Simulation summary

Crystal, Functional, Length of the new aluminum–silicon bond in the first reaction product [Å], BO_Mayer(Al–Si) of the new bond in product 1, Al Hirshfeld charge (first product) [e], Si-C bond length in the second product (bond formed by the reaction) [Å], Mayer bond order (MBO) of the newly formed Si–C bond in the second product, Hirshfeld partial charge q(Si) in the second product [e]
reaction Al(CH3)2Cl(g) + Si2Cl6(g) → Al(SiCl3)(CH3)Cl(g) + SiCl3CH3(g), ωB97X-D3(BJ), 2.43, 0.83, 0.49, 1.84, 1.18, 0.36